{"formula": "Rh₂As₂SeS", "sg": "Pm", "xc": "PBEsol0", "remark": "doubtful: it includes the strain energy of another functional's geometry", "energy of mixing from RhAsS and RhAsSe in the Pmn21 structure [meV/atom]": 11.92}